Computed values

BaPdHfS3 [Cmcm]
functional: r2SCAN
net moment: 0.00 μB/atom

SiTe [Fm-3m]
functional: r2SCAN+rVV10
density: 5.42 g/cm³
cohesive energy: 3.41 eV/atom
states at Fermi level: 0.207 per eV per atom

PdBeSi [F-43m], wavelength: 532, thickness: 10
functional: PBEsol
redness a*: -6
yellowness b*: 20
chroma C*: 21
share of sunlight that a flat surface absorbs: 15 %
transmittance of daylight through a film 10 nm thick: 59 %
width of the hyperbolic range of photon energy: 0.00 eV

potassium selenocyanate (KSeCN) [Pbcm]
functional: r2SCAN
electronic permittivity: 3.03